Computed values

At the r²SCAN level, HfZr2Fe2Co7 (C2) shows a mean separation ⟨d⟩ between cobalt and its 6 closest neighbors of 2.429 Å and a mean separation ⟨d⟩ between iron and its 6 closest neighbors of 2.402 Å.
At the SevenNet-0 (machine-learned potential) level, La3Co2Ge4 (C2/m) shows a minimum optical phonon frequency ω_min at the Γ point (imaginary modes negative) of 48.31 cm⁻¹.
According to HSE06, aluminum at the zinc position (Al_Zn) in B2 YbZn (1 in every 16 substituted) (remark: doubtful) has a N(E) within ~0.4 eV of E_F of 0.548 states/eV per atom.
At the PET-OMat-S (machine-learned potential) level, TlCdSbCl6 (P312) shows a volume of 33 Å³ per atom.